First-principles data

hybrid DFT (HSE06) run on Ga2AlFe9 in P-3m1, No. 164 finished: net spin moment = 2.12 Bohr magnetons per atom
DFT (PBEsol) run on ZrMnGe, (001) film, about 14 Å thick (on the ordered crystal's own axes), with Hf for the outermost Zr finished: net spin moment = 0.31 Bohr magnetons per atom
DFT (r2SCAN) run on Cu6Pt5Pd2NiCo2 in P1, No. 1 (remark: doubtful: the run may have ended in a false, metastable or unconverged electronic or spin state) finished: net spin moment = 0.36 Bohr magnetons per atom
DFT (r2SCAN) run on CuNi3Mn2 in P4/mmm, No. 123 finished: net spin moment = 1.58 Bohr magnetons per atom
DFT (PBEsol) run on Ni5Fe in P4/mmm, No. 123, (110) facet, film 10.4 angstroms in thickness finished: net spin moment = 1.01 Bohr magnetons per atom
hybrid DFT (HSE06) run on Co3RhRu2 in P3m1, No. 156 finished: net spin moment = 1.04 Bohr magnetons per atom
DFT (r2SCAN) run on Al3Ni3Fe2 in Amm2, No. 38 finished: net spin moment = 0.75 Bohr magnetons per atom
BLYP run on Pd2Ni2Pt4Mg in Imm2, No. 44 finished: net spin moment = 0.14 Bohr magnetons per atom
PBE0 run on CrCuBaTeS2 in P21/m, No. 11 finished: net spin moment = 0.50 Bohr magnetons per atom
hybrid DFT (HSE06) run on Al3CuCo in R3m, No. 160 finished: net spin moment = 0.37 Bohr magnetons per atom
DFT (r2SCAN) run on FrCrSe2 in R-3m finished: net spin moment = 0.75 Bohr magnetons per atom
DFT (r2SCAN) run on Mn2Rh3Ge in Cmmm, (010) surface, 12.8 Å film finished: net spin moment = 1.56 Bohr magnetons per atom
r2SCAN+rVV10 run on Fe3Pt2Si2 in C2/m, No. 12 finished: net spin moment = 1.13 Bohr magnetons per atom
r2SCAN+rVV10 run on Ni5Pd2CoFe in Cm, No. 8 finished: net spin moment = 1.03 Bohr magnetons per atom
BEEF-vdW run on CaCo2P2 in P4/nmm, (100) surface, 3.8 Å film finished: net spin moment = 0.21 Bohr magnetons per atom
DFT (r2SCAN) run on PdV5 in C2/m, No. 12, (100) facet, film 4.4 angstroms in thickness (remark: doubtful) finished: net spin moment = 1.36 Bohr magnetons per atom